Calculated properties

[DFT-PBE] cubic ordered Al₀.₇₅Ga₀.₂₅Sb in P4̄3m: volume per atom = 30.2 Å³ per atom
[DFT-PBEsol] rhombohedral In₇PAs₆ in R3, neutral vacant In site (Va_In) (site 1 of 3), 28-atom cell: calculated E_LUMO − E_HOMO = 0.000 eV
[PBE+D3(BJ)] SbScSe2Te in R3m, sheet, 1 layer: ⟨dNN⟩ = 2.805 Å, separation of the outermost nuclei along the surface normal = 6.774 Å, a = 3.990 Å
[DFT-PBE] tetragonal ordered BaZr₀.₅Ti₀.₅O₃ in P4mm, neutral vacant O site (Va_O) (next to 2 Zr), 30-atom cell: average outward relaxation of the first-neighbor shell around the defect = 0.039 Å, greatest distance moved by any host atom = 0.074 Å